Calculated properties

NiAs-type MgTe; hybrid DFT (HSE06); lattice parameter along the a axis 4.196 angstrom; length of lattice vector c 6.830 angstrom
Tl3BS3 (space group P21/m); rVV10; lattice parameter along the a axis 5.483 angstrom; lattice constant b 9.917 angstrom; length of lattice vector c 6.701 angstrom
Ba4RhO (space group P2/m); DFT (r2SCAN); lattice parameter along the a axis 7.307 angstrom; lattice constant b 4.293 angstrom; length of lattice vector c 7.493 angstrom
BaPt3Cu2 (space group P6/mmm, no. 191); DFT (r2SCAN); lattice parameter along the a axis 5.517 angstrom; length of lattice vector c 4.105 angstrom